DFT results

compound  space group  method  remark  E_f [eV/atom]
FeAg3  Pm-3m, No. 221  AM05  not the ground state; doubtful: it includes the strain energy of another functional's geometry  0.41